We ran harmonic transition-state theory on optB88-vdW//rev-vdW-DF2 on the surface reaction SiH₂Cl₂* → SiH₂Cl* + Cl* on the (110) face of CsCl-type RuSi with mixed Ru–Si termination and 16.5 preadsorbed Ru per nm² (supercell area of 0.97 nm²) (remark: the same calculation in rev-vdW-DF2 missed its lab check on clean surfaces' barriers; the surface itself rearranges; the program warned about an electronic state; an adsorbed state may be short-lived; a lower path, on which other bonds change too, may exist; the path may rise further; only an estimate, as no saddle converged) and found that its 300 °C reverse rate constant per site at unit coverages, log10(k/s⁻¹) is -9.4. When the reaction AlH(CH3)2Cl* → AlH(CH3)Cl* + CH3* on Al/Cu-terminated θ-CuAl2(101) is calculated with harmonic transition-state theory on rev-vdW-DF2 (remark: this method missed its lab check on barriers; the barrier may be far too high, as the path may not begin at the reactant's lowest pose), the 300 °C reverse rate constant per site at unit coverages, log10(k/s⁻¹) is 4.8. We ran harmonic transition-state theory on r²SCAN+rVV10//rev-vdW-DF2 on the Si₃H₈* → SiH₃SiHSiH₃* + H* step on Si-terminated CoSi₂(111) at an N,N'-diisopropylacetamidinate (iPr-amd) precoverage of 1.3 nm⁻² (1.49 nm² cell, iPr-amd: N,N'-diisopropylacetamidinate) (remark: the same calculation in rev-vdW-DF2 missed its lab check on clean surfaces' barriers; an adsorbed state may be short-lived) and found that its 300 °C reverse rate constant per site at unit coverages, log10(k/s⁻¹) is -1.9. When the reaction Ru(cymene)(chd)* → Ru(cyclo[CH2CHCHCHCHCH])(cymene)* + H* on Ru(10-11) (chd: 1,3-cyclohexadiene, cymene: p-cymene) is calculated with harmonic transition-state theory on RPBE//rev-vdW-DF2 (remark: an adsorbate's ring lies on the surface, and has nearly left its metal; a lower path, on which other bonds change too, may exist), the 300 °C reverse rate constant per site at unit coverages, log10(k/s⁻¹) is -8.4. When the reaction N2O* → NO* + N* on Mo(110) precovered with 2.7 CH2CHCH2 per nm² (1.12 nm² cell) is calculated with harmonic transition-state theory on RPBE//rev-vdW-DF2, the 300 °C reverse rate constant per site at unit coverages, log10(k/s⁻¹) is -7.0 and the log10 of the reactive sticking coefficient at 300 °C, neglecting site blocking by the layer is 0.0. We ran harmonic transition-state theory on rev-vdW-DF2 on the reaction Ni(CH3CH(CH2)NC(CH3)NCH(CH3)CH3)(iPr-amd)* → Ni(iPr-amd)* + CH3CH(CH2)NC(CH3)NCH(CH3)CH3* on Ni/Si-terminated NiSi(010) (axes b < a < c) (iPr-amd: N,N'-diisopropylacetamidinate) (remark: this method missed its lab check on barriers; no saddle, as the path falls straight to the products) and found that its 300 °C reverse rate constant per site at unit coverages, log10(k/s⁻¹) is -3.7. We ran harmonic transition-state theory on r²SCAN+rVV10//rev-vdW-DF2 on the reaction Si2H6* → 2 SiH3* on Co/Si-terminated CoSi(100) precovered with 1.9 (EtCp) per nm² (supercell area of 1.56 nm²) (remark: the same calculation in rev-vdW-DF2 missed its lab check on clean surfaces' barriers; the barrier may be too high, as the path starts above the reactants' lowest state; a lower path, on which other bonds change too, may exist; the slab's lower magnetic state isn't used) and found that its 300 °C reverse rate constant per site at unit coverages, log10(k/s⁻¹) is -3.4 and its log10 of the reactive sticking coefficient at 300 °C, neglecting site blocking by the layer is 0.0. We ran harmonic transition-state theory on RPBE//rev-vdW-DF2 on the reaction CO2* → CO* + O* on Si-terminated tetragonal MoSi2(112) precovered with 9.7 CO per nm² (supercell area of 1.24 nm²) (remark: the surface itself rearranges; the layer rearranges into a lower form than its reference; an adsorbed state may be short-lived; the layer has a lower arrangement that the search missed; the layer rearranges into a higher form than its reference, and a lower one may exist; may include a further rebuilding of the surface; the products may have a lower form, or attract; may be too fast, as any rise to the separated fragments isn't counted) and found that its 300 °C reverse rate constant per site at unit coverages, log10(k/s⁻¹) is 11.9. We ran harmonic transition-state theory on RPBE//rev-vdW-DF2 on the elementary step Si₃H₈* → SiH₃SiH₂* + SiH₃* over the Si termination of NbSi₂(101̄2) in the presence of preadsorbed bromine (6.5 atoms/nm²) (supercell area of 1.53 nm²) (remark: the surface itself rearranges; the layer rearranges into a higher form than its reference, and a lower one may exist; an adsorbed state may be short-lived; only an estimate, as no saddle converged) and found that its 300 °C reverse rate constant per site at unit coverages, log10(k/s⁻¹) is -12.8. When the reaction Rh(CO)2* → Rh(CO)* + CO* on Al/Rh-terminated RhAl(110) precovered with 5.9 Al(CH3) per nm² (1.01 nm² cell) is calculated with harmonic transition-state theory on r²SCAN+rVV10//rev-vdW-DF2 (remark: the same calculation in rev-vdW-DF2 missed its lab check on clean surfaces' barriers; the layer rearranges into a higher form than its reference, and a lower one may exist; the saddle has no imaginary mode on a rigid slab), the 300 °C reverse rate constant per site at unit coverages, log10(k/s⁻¹) is 2.2. When the reaction RhO(MeCp)* → Rh(MeCp)* + O* on Rh(100) is calculated with harmonic transition-state theory on r²SCAN+rVV10//rev-vdW-DF2 (remark: the same calculation in rev-vdW-DF2 missed its lab check on barriers; a ligand is bound by another atom than usual; an adsorbate's ring lies on the surface, and has nearly left its metal), the 300 °C reverse rate constant per site at unit coverages, log10(k/s⁻¹) is 6.9. When the reaction AlH(CH3)2* → AlH(CH3)* + CH3* on Al-terminated γ-TiAl(110) precovered with 3.7 CH3CH(CH3)O per nm² (supercell area of 1.37 nm²) is calculated with harmonic transition-state theory on r²SCAN+rVV10//rev-vdW-DF2 (remark: the same calculation in rev-vdW-DF2 missed its lab check on clean surfaces' barriers; the layer rearranges into a higher form than its reference, and a lower one may exist; the search may have missed a lower arrangement of the layer; the barrier may be far too high, as the top wasn't joined to the reactant; no saddle, as the path falls straight to the products; the slab's lower magnetic state isn't used; further bonds break past the saddle), the 300 °C reverse rate constant per site at unit coverages, log10(k/s⁻¹) is -0.6. When the NH₂* + O* → NH* + OH* step on the (100) surface of Ir is calculated with harmonic transition-state theory on optB88-vdW//rev-vdW-DF2 (remark: the same calculation in rev-vdW-DF2 missed its lab check on barriers), the 300 °C reverse rate constant per site at unit coverages, log10(k/s⁻¹) is 11.6. We ran harmonic transition-state theory on r²SCAN+rVV10//rev-vdW-DF2 on the reaction SiH3Cl* → SiH2Cl* + H* on Si-terminated PtSi(011) (axes b < a < c) precovered with 15.8 Si per nm² (1.58 nm² cell) (remark: the same calculation in rev-vdW-DF2 missed its lab check on clean surfaces' barriers; the surface itself rearranges; the layer rearranges into a lower form than its reference; an adsorbed state may be short-lived; the search may have missed a lower arrangement of the layer) and found that its 300 °C reverse rate constant per site at unit coverages, log10(k/s⁻¹) is -2.4. When SiH₃Cl(ads) → SiH₂Cl(ads) + H(ads) on NiSi₂(111) (Si termination, Cl precoverage 9.5 nm⁻²) (supercell area of 1.15 nm²) is calculated with harmonic transition-state theory on RPBE//rev-vdW-DF2 (remark: the surface itself rearranges; the layer rearranges into a higher form than its reference, and a lower one may exist), the 300 °C reverse rate constant per site at unit coverages, log10(k/s⁻¹) is 4.7 and the log10 of the reactive sticking coefficient at 300 °C, neglecting site blocking by the layer is -28.5. We ran harmonic transition-state theory on r²SCAN+rVV10//rev-vdW-DF2 on the decomposition of adsorbed HCN to adsorbed CN and adsorbed H on silicon-terminated Mo₃Si(110) with 17.7 preadsorbed silicon atoms per square nanometer (supercell area of 1.35 nm²) (remark: the same calculation in rev-vdW-DF2 missed its lab check on clean surfaces' barriers; the surface itself rearranges; the layer rearranges into a lower form than its reference; the search may have missed a lower arrangement of the layer; the saddle is mainly another motion than the bond's breaking) and found that its 300 °C reverse rate constant per site at unit coverages, log10(k/s⁻¹) is 7.3. When SiH₂I₂* → SiH₂I* + I* on TaSi₂(101̄2), Si-terminated, 3.9 N(CH₃)₂ nm⁻² precoverage (supercell area of 1.53 nm²) is calculated with harmonic transition-state theory on rev-vdW-DF2 (remark: this method missed its lab check on clean surfaces' barriers; the surface itself rearranges; the layer rearranges into a higher form than its reference, and a lower one may exist; an adsorbed state may be short-lived; only an estimate, as no saddle converged), the 300 °C reverse rate constant per site at unit coverages, log10(k/s⁻¹) is -0.8. When the reaction Hf(NH2)Cp2* → HfCp2(NH)* + H* on Hf/N-terminated HfN(100) is calculated with harmonic transition-state theory on optB88-vdW//rev-vdW-DF2 (remark: the same calculation in rev-vdW-DF2 missed its lab check on barriers; an adsorbate's ring lies on the surface, and has nearly left its metal), the 300 °C reverse rate constant per site at unit coverages, log10(k/s⁻¹) is -1.5. We ran harmonic transition-state theory on optB88-vdW//rev-vdW-DF2 on the elementary step HCHO* → CH₂* + O* at the Si/Ti-terminated (0001) surface of Ti₅Si₃ (remark: the same calculation in rev-vdW-DF2 missed its lab check on barriers; the program warned about an electronic state; an adsorbed atom has sunk below the surface) and found that its 300 °C reverse rate constant per site at unit coverages, log10(k/s⁻¹) is -16.7. When the reaction HfCpCl3* → Hf(cyclo[CCHCHCHCH])Cl3* + H* on Si-terminated HfSi(210) (axes b < c < a) is calculated with harmonic transition-state theory on rev-vdW-DF2 (remark: this method missed its lab check on barriers; an adsorbate's ring lies on the surface, and has nearly left its metal; the barrier may be too low, as DFT didn't follow the whole path), the 300 °C reverse rate constant per site at unit coverages, log10(k/s⁻¹) is 5.5. We ran harmonic transition-state theory on optB88-vdW//rev-vdW-DF2 on SiHI₃* → SiHI₂* + I* on the Sc/Si-terminated ScSi(010) surface (lattice constants c < a < b) (remark: the same calculation in rev-vdW-DF2 missed its lab check on barriers; it probably has a faster way to split; no saddle, as the path falls straight to the products; a reactant or product has no intact minimum) and found that its 300 °C reverse rate constant per site at unit coverages, log10(k/s⁻¹) is 9.1. We ran harmonic transition-state theory on optB88-vdW//rev-vdW-DF2 on the reaction BH2N(C(CH3)(NCH3))(CH3)* → Me-amd* + BH2* on Co(0001) (Me-amd: N,N'-dimethylacetamidinate) (remark: the same calculation in rev-vdW-DF2 missed its lab check on barriers) and found that its 300 °C reverse rate constant per site at unit coverages, log10(k/s⁻¹) is 11.0 and its common logarithm of the reaction probability per molecule striking the surface from the gas at 300 °C is 0.0.